First-principles data

DFT-PBEsol predicts that Ag randomly substituted for Al in nickel monoaluminide (NiAl) (#221) (defect-to-lattice-site ratio 11.8:100, corresponding to 24% of the aluminum positions) has a typical nearest-neighbour Ag–Ag separation of 2.86 Å, a typical shortest Ag–Al distance for each Ag atom of 2.81 Å, a typical shortest Ag–Ni distance for each Ag atom of 2.55 Å, a typical nearest-neighbour Al–Al separation of 2.86 Å, a typical shortest Al–Ni distance for each Al atom of 2.41 Å and a typical nearest-neighbour Ni–Ni separation of 2.73 Å.